- orthorhombic Ca3WN4 in Pmn2_1, #31: r²SCAN cohesive energy with spin-orbit coupling 5.40 eV/atom